At the DFT (r2SCAN) level, Cs2Mg(SeO3)2 [R-3m] shows a quadrupole coupling size (Mg) of 0.181 MHz, a highest NQR line (Mg) of 0.054 MHz, a field gradient Vzz (Se) of -34.2 ×10²¹ V/m², a field gradient's asymmetry (Se) of 0.00, a field gradient Vzz (O) of 13.7 ×10²¹ V/m² and a field gradient's asymmetry (O) of 0.05.